First-principles data

| formula | symmetry | system | functional | energy relative to the unstrained structure [meV/atom] | mean in-plane stress (negative in compression) [GPa] |
|---|---|---|---|---|---|
| LiAgTa2O6 | R32, no. 155 | +3% (0001) biaxial strain | DFT (PBEsol) | 13.95 | 6.473 |